First-principles data

chlorine-doped 2H-MoS2 (P63/mmc) at a doping level of 3.7×10²⁰ atoms/cm³ (1% S-site substitution), bulk vdW solid, neutral dopant array, undoped-host lattice parameters from r2SCAN+rVV10, site point group m, SOC off | LAK on r2SCAN+rVV10 geometries (remark: not checked against measurements; another form is close in energy, and other methods may prefer it) | shift on doping of the lowest level into which the conduction band edge splits (majority spin) -0.033 eV | spectral weight of the lowest level into which the conduction band edge splits (majority spin) 49 % | shift on doping of the second-lowest level into which the conduction band edge splits (majority spin) 0.010 eV | spectral weight of the second-lowest level into which the conduction band edge splits (majority spin) 37 %
freestanding (110)-oriented rutile TiO2 (P42/mnm) film 6 cation layers thick, 2×1 lateral cell (38 Å²), no adsorbates, 1 substitutional Ge at Ti sites, dopants in cation layer 1 from the surface | r2SCAN+rVV10 (remark: not checked against measurements) | mean change on doping in the bond vectors of cation layer 1 (counted from the face near the dopants) 0.04 Å | mean change on doping in the bond vectors of cation layer 2 (counted from the face near the dopants) 0.02 Å | mean change on doping in the bond vectors of cation layer 3 (counted from the face near the dopants) 0.01 Å | mean change on doping in the bond vectors of cation layer 4 (counted from the face near the dopants) 0.00 Å | mean change on doping in the bond vectors of cation layer 5 (counted from the face near the dopants) 0.00 Å | mean change on doping in the bond vectors of cation layer 6 (counted from the face near the dopants) 0.00 Å